Computed values

1. Nb1 Rh2 Ti1 (No. 123): r2SCAN σ_abs/V for a small spherical nanoparticle in water at λ = 400–700 nm 10 μm²/μm³, σ_abs/V for a small spherical nanoparticle in water at λ = 700–1350 nm 3.3 μm²/μm³
2. Na1 Se8 Tl2 U3 (No. 160): r2SCAN+rVV10 electronic density of states N(E_F) with SO coupling 0.15 per eV per atom